Calculated properties

Crystal & Symmetry & System & Method & Remark & Result \\
\hline
cubic niobium carbide & Fm$\bar{3}$m & vacancy-mediated silver diffusion, substitutional on the Nb site, paired with a Nb vacancy, chemical potentials limited by the elemental phases or spontaneous vacancy formation, competing compounds neglected & optB86b-vdW on r2SCAN geometries & the same calculation in r2SCAN missed its lab check; an upper bound; diffusion in real samples may be far faster & diffusion activation energy at the equilibrium vacancy concentration under Nb-rich conditions 6.81 eV; diffusion activation energy at the equilibrium vacancy concentration under C-rich conditions 6.69 eV \\
MoC & P-6m2 & Pt migration by the vacancy mechanism, on Mo's site, paired with a vacancy of Mo, rich limits set by the pure elements or spontaneous vacancies, ignoring other compounds & DFT (r2SCAN) & this method missed its lab check; diffusion in real samples may be far faster & diffusion activation energy at the equilibrium vacancy concentration under Mo-rich conditions 8.52 eV; diffusion activation energy at the equilibrium vacancy concentration under C-rich conditions 8.10 eV \\
cubic trimolybdenum silicide & Pm$\bar{3}$n & vacancy-mediated calcium diffusion, substitutional on the Mo site, paired with a Mo vacancy, chemical potentials limited by the elemental phases or spontaneous vacancy formation, competing compounds neglected & RPBE on r2SCAN geometries & the same calculation in r2SCAN missed its lab check; diffusion in real samples may be far faster & diffusion activation energy at the equilibrium vacancy concentration under Mo-rich conditions 4.40 eV; diffusion activation energy at the equilibrium vacancy concentration under Si-rich conditions 3.99 eV \\
orthorhombic titanium disilicide & Cmcm & vacancy-mediated vanadium diffusion, replacing titanium, paired with a titanium vacancy, axes a < c < b, rich limits from the pure elements or spontaneous vacancy formation, competing compounds not considered & RPBE on r2SCAN geometries & the same calculation in r2SCAN missed its lab check; an upper bound; diffusion in real samples may be far faster & diffusion activation energy at the equilibrium vacancy concentration under Ti-rich conditions 6.82 eV; diffusion activation energy at the equilibrium vacancy concentration under Si-rich conditions 5.44 eV \\
orthorhombic zirconium disilicide & Cmcm & vacancy-mediated lanthanum diffusion, substitutional on the Si site, bound to V_Si, lattice parameters c < a < b, chemical-potential bounds set by elemental phases or spontaneous vacancies, no competing compounds & DFT (r2SCAN) & this method missed its lab check; diffusion in real samples may be far faster & diffusion activation energy at the equilibrium vacancy concentration under Zr-rich conditions -0.42 eV; diffusion activation energy at the equilibrium vacancy concentration under Si-rich conditions 0.37 eV \\
orthorhombic dimolybdenum carbide & Pbcn & vacancy-mediated scandium diffusion, replacing molybdenum, paired with a molybdenum vacancy, axes a < c < b, rich limits from the pure elements or spontaneous vacancy formation, competing compounds not considered & DFT (r2SCAN) & this method missed its lab check; diffusion in real samples may be far faster & diffusion activation energy at the equilibrium vacancy concentration under Mo-rich conditions 5.09 eV; diffusion activation energy at the equilibrium vacancy concentration under C-rich conditions 4.84 eV \\
TaN & P-6m2 & Sb migration by the vacancy mechanism, on N's site, paired with a vacancy of N, rich limits set by the pure elements or spontaneous vacancies, ignoring other compounds & RPBE on r2SCAN geometries & the same calculation in r2SCAN missed its lab check; a structure wasn't relaxed in its final electronic state; diffusion in real samples may be far faster & diffusion activation energy at the equilibrium vacancy concentration under Ta-rich conditions 6.08 eV; diffusion activation energy at the equilibrium vacancy concentration under N-rich conditions 7.97 eV \\
TaSi2 & P6222 & Ir migration by the vacancy mechanism, on Ta's site, paired with a vacancy of Ta, rich limits set by the pure elements or spontaneous vacancies, ignoring other compounds & RPBE on r2SCAN geometries & the same calculation in r2SCAN missed its lab check; an upper bound; a lower path may be missing; diffusion in real samples may be far faster & diffusion activation energy at the equilibrium vacancy concentration under Ta-rich conditions 8.18 eV; diffusion activation energy at the equilibrium vacancy concentration under Si-rich conditions 6.85 eV \\
hexagonal titanium silicon carbide & P6$_{3}$/mmc & vacancy-mediated rhenium diffusion, occupying the Si lattice site, associated with a missing Si atom & PBEsol on r2SCAN geometries & the same calculation in r2SCAN missed its lab check; diffusion in real samples may be far faster & E$_{a}$ for diffusion, equilibrium c$_{v}$, vs. bulk Si 3.27 eV \\
tetragonal tungsten disilicide & I4/mmm & vacancy-mediated zirconium diffusion, substitutional on the W site, paired with a W vacancy, chemical potentials limited by the elemental phases or spontaneous vacancy formation, competing compounds neglected & optB86b-vdW on r2SCAN geometries & the same calculation in r2SCAN missed its lab check; may not be converged with the cell's size; an upper bound; diffusion in real samples may be far faster & diffusion activation energy at the equilibrium vacancy concentration under W-rich conditions 9.38 eV; diffusion activation energy at the equilibrium vacancy concentration under Si-rich conditions 8.46 eV \\
tetragonal Nb$_{4}$N$_{3}$ & I4/mmm & vacancy-mediated gallium diffusion, substitutional on the Nb site, paired with a Nb vacancy, chemical potentials limited by the elemental phases or spontaneous vacancy formation, competing compounds neglected & RPBE on r2SCAN geometries & the same calculation in r2SCAN missed its lab check; diffusion in real samples may be far faster & diffusion activation energy at the equilibrium vacancy concentration under Nb-rich conditions 4.38 eV; diffusion activation energy at the equilibrium vacancy concentration under N-rich conditions 3.01 eV \\
Ti2N & P42/mnm & Cd migration by the vacancy mechanism, on Ti's site, paired with a vacancy of Ti, rich limits set by the pure elements or spontaneous vacancies, ignoring other compounds & DFT (r2SCAN) & this method missed its lab check; diffusion in real samples may be far faster & diffusion activation energy at the equilibrium vacancy concentration under Ti-rich conditions 5.20 eV; diffusion activation energy at the equilibrium vacancy concentration under N-rich conditions 3.00 eV \\
OsAl & Pm-3m & Rh migration by the vacancy mechanism, on Os's site, paired with a vacancy of Os, rich limits set by the pure elements or spontaneous vacancies, ignoring other compounds & DFT (r2SCAN) & this method missed its lab check; diffusion in real samples may be far faster & diffusion activation energy at the equilibrium vacancy concentration under Os-rich conditions 4.30 eV; diffusion activation energy at the equilibrium vacancy concentration under Al-rich conditions 3.42 eV \\
hexagonal palladium silicide & P$\bar{6}$2m & vacancy-mediated niobium diffusion, substitutional on the Pd site, paired with a Pd vacancy, chemical potentials limited by the elemental phases or spontaneous vacancy formation, competing compounds neglected & optB86b-vdW on r2SCAN geometries & the same calculation in r2SCAN missed its lab check; diffusion in real samples may be far faster & diffusion activation energy at the equilibrium vacancy concentration under Pd-rich conditions 3.32 eV; diffusion activation energy at the equilibrium vacancy concentration under Si-rich conditions 2.31 eV \\
cubic tungsten & Pm$\bar{3}$n & vacancy-mediated niobium diffusion, occupying the W lattice site, associated with a missing W atom & optB86b-vdW on r2SCAN geometries & the same calculation in r2SCAN missed its lab check on differences between solutes & activation energy of diffusion with equilibrium vacancies 6.47 eV; extrinsic diffusion activation energy (fixed vacancy concentration) 2.86 eV \\
cubic rhodium aluminide & Pm$\bar{3}$m & vacancy-mediated scandium diffusion, substitutional on the Rh site, paired with a Rh vacancy, chemical potentials limited by the elemental phases or spontaneous vacancy formation, competing compounds neglected & PBEsol on r2SCAN geometries & the same calculation in r2SCAN missed its lab check; may not be converged with the cell's size; an upper bound; diffusion in real samples may be far faster & diffusion activation energy at the equilibrium vacancy concentration under Rh-rich conditions 5.42 eV; diffusion activation energy at the equilibrium vacancy concentration under Al-rich conditions 3.49 eV \\
tetragonal Ru$_{2}$Al$_{3}$ & I4/mmm & V$_{Al}$ migration, self-diffusion, chemical potentials bounded by the elemental phases or spontaneous vacancy formation, competing compounds not considered & RPBE on r2SCAN geometries & the same calculation in r2SCAN missed its lab check; an upper bound; diffusion in real samples may be far faster & diffusion activation energy at the equilibrium vacancy concentration under Ru-rich conditions 2.54 eV; diffusion activation energy at the equilibrium vacancy concentration under Al-rich conditions 3.66 eV \\
tetragonal copper dialuminide & I4/mcm & vacancy-mediated yttrium diffusion, substitutional on the Al site, paired with an Al vacancy, chemical potentials limited by the elemental phases or spontaneous vacancy formation, competing compounds neglected & optB86b-vdW on r2SCAN geometries & the same calculation in r2SCAN missed its lab check; an upper bound; diffusion in real samples may be far faster & diffusion activation energy at the equilibrium vacancy concentration under Cu-rich conditions 1.69 eV; diffusion activation energy at the equilibrium vacancy concentration under Al-rich conditions 1.93 eV \\
TiAl3 & I4/mmm & Ru migration by the vacancy mechanism, starting from Ru on Al's site and a vacancy of Al, whose lowest pair has Ru moved to Ti's site, rich limits set by the pure elements or spontaneous vacancies, ignoring other compounds & PBEsol on r2SCAN geometries & the same calculation in r2SCAN missed its lab check; an upper bound; diffusion in real samples may be far faster & diffusion activation energy at the equilibrium vacancy concentration under Ti-rich conditions 2.71 eV; diffusion activation energy at the equilibrium vacancy concentration under Al-rich conditions 3.25 eV \\
cubic trinickel silicide & Pm$\bar{3}$m & vacancy-mediated gold diffusion, substitutional on the Ni site, paired with a Ni vacancy, chemical potentials limited by the elemental phases or spontaneous vacancy formation, competing compounds neglected & optB86b-vdW on r2SCAN geometries & the same calculation in r2SCAN missed its lab check; an upper bound; diffusion in real samples may be far faster & diffusion activation energy at the equilibrium vacancy concentration under Ni-rich conditions 2.39 eV; diffusion activation energy at the equilibrium vacancy concentration under Si-rich conditions 1.79 eV \\
hexagonal Ti$_{2}$AlN & P6$_{3}$/mmc & vacancy-mediated magnesium diffusion, occupying the Al lattice site, associated with a missing Al atom & DFT (r2SCAN) & this method missed its lab check; diffusion in real samples may be far faster & E$_{a}$ for diffusion, equilibrium c$_{v}$, vs. bulk Al 4.12 eV \\
trigonal tantalum hemicarbide & P$\bar{3}$m1 & vacancy-mediated tin diffusion, substitutional on the Ta site, paired with a Ta vacancy, chemical potentials limited by the elemental phases or spontaneous vacancy formation, competing compounds neglected & RPBE on r2SCAN geometries & the same calculation in r2SCAN missed its lab check; diffusion in real samples may be far faster & diffusion activation energy at the equilibrium vacancy concentration under Ta-rich conditions 8.11 eV; diffusion activation energy at the equilibrium vacancy concentration under C-rich conditions 7.11 eV \\
hexagonal molybdenum phosphide & P$\bar{6}$m2 & vacancy-mediated rhodium diffusion, substitutional on the Mo site, paired with a Mo vacancy, chemical potentials limited by the elemental phases or spontaneous vacancy formation, competing compounds neglected & DFT (r2SCAN) & this method missed its lab check; diffusion in real samples may be far faster & diffusion activation energy at the equilibrium vacancy concentration under Mo-rich conditions 5.88 eV; diffusion activation energy at the equilibrium vacancy concentration under P-rich conditions 4.46 eV \\
orthorhombic rhodium silicide & Pnma & vacancy-mediated manganese diffusion, Rh sublattice, paired with V_Rh, lattice parameters b < a < c, rich limits at the elemental references or the onset of spontaneous vacancy formation, other compounds not considered & optB86b-vdW on r2SCAN geometries & the same calculation in r2SCAN missed its lab check; an upper bound; diffusion in real samples may be far faster & diffusion activation energy at the equilibrium vacancy concentration under Rh-rich conditions 5.28 eV; diffusion activation energy at the equilibrium vacancy concentration under Si-rich conditions 3.71 eV \\
NbSi2 & P6222 & Ga migration by the vacancy mechanism, on Si's site, paired with a vacancy of Si, rich limits set by the pure elements or spontaneous vacancies, ignoring other compounds & RPBE on r2SCAN geometries & the same calculation in r2SCAN missed its lab check; diffusion in real samples may be far faster & diffusion activation energy at the equilibrium vacancy concentration under Nb-rich conditions 2.19 eV; diffusion activation energy at the equilibrium vacancy concentration under Si-rich conditions 2.98 eV \\
V2AlC & P63/mmc & Re migration by the vacancy mechanism, on Al's site, paired with a vacancy of Al & RPBE on r2SCAN geometries & the same calculation in r2SCAN missed its lab check; diffusion in real samples may be far faster & E$_{a}$ for diffusion, equilibrium c$_{v}$, vs. bulk Al 4.04 eV \\
hexagonal hafnium & P6$_{3}$/mmc & vacancy-mediated nickel diffusion, occupying the Hf lattice site, associated with a missing Hf atom & RPBE on r2SCAN geometries & the same calculation in r2SCAN missed its lab check on differences between solutes & activation energy of diffusion with equilibrium vacancies 2.78 eV; extrinsic diffusion activation energy (fixed vacancy concentration) 0.53 eV \\
cubic titanium nitride & Fm$\bar{3}$m & vacancy-mediated osmium diffusion, substitutional on the Ti site, paired with a Ti vacancy, chemical potentials limited by the elemental phases or spontaneous vacancy formation, competing compounds neglected & PBEsol on r2SCAN geometries & the same calculation in r2SCAN missed its lab check; diffusion in real samples may be far faster & diffusion activation energy at the equilibrium vacancy concentration under Ti-rich conditions 5.97 eV; diffusion activation energy at the equilibrium vacancy concentration under N-rich conditions 3.43 eV \\
hexagonal vanadium nitride & P$\bar{6}$m2 & vacancy-mediated beryllium diffusion, substitutional on the V site, paired with a V vacancy, chemical potentials limited by the elemental phases or spontaneous vacancy formation, competing compounds neglected & PBEsol on r2SCAN geometries & the same calculation in r2SCAN missed its lab check; a structure wasn't relaxed in its final electronic state; diffusion in real samples may be far faster & diffusion activation energy at the equilibrium vacancy concentration under V-rich conditions 6.37 eV; diffusion activation energy at the equilibrium vacancy concentration under N-rich conditions 3.62 eV \\
HfB2 & P6/mmm & W migration by the vacancy mechanism, on Hf's site, paired with a vacancy of Hf, rich limits set by the pure elements or spontaneous vacancies, ignoring other compounds & DFT (r2SCAN) & this method missed its lab check; may not be converged with the cell's size; a lower path may be missing; diffusion in real samples may be far faster & diffusion activation energy at the equilibrium vacancy concentration under Hf-rich conditions 10.99 eV; diffusion activation energy at the equilibrium vacancy concentration under B-rich conditions 7.78 eV \\
Nb2N & P-31m & Ga migration by the vacancy mechanism, on Nb's site, paired with a vacancy of Nb, rich limits set by the pure elements or spontaneous vacancies, ignoring other compounds & optB86b-vdW on r2SCAN geometries & the same calculation in r2SCAN missed its lab check; diffusion in real samples may be far faster & diffusion activation energy at the equilibrium vacancy concentration under Nb-rich conditions 5.80 eV; diffusion activation energy at the equilibrium vacancy concentration under N-rich conditions 4.23 eV \\
tetragonal niobium trialuminide & I4/mmm & V$_{Al}$ migration, self-diffusion, chemical potentials bounded by the elemental phases or spontaneous vacancy formation, competing compounds not considered & PBEsol on r2SCAN geometries & the same calculation in r2SCAN missed its lab check; diffusion in real samples may be far faster & diffusion activation energy at the equilibrium vacancy concentration under Nb-rich conditions 2.60 eV; diffusion activation energy at the equilibrium vacancy concentration under Al-rich conditions 3.16 eV \\